First-principles data

gaseous HfBr(NMe2) (name: bromo(dimethylamido)hafnium) was studied in ωB97X-D3(BJ), where its distance between Hf and Br equals 2.482 Å, its distance between Hf and N equals 1.987 Å and its Br–Hf–N angle equals 136 deg.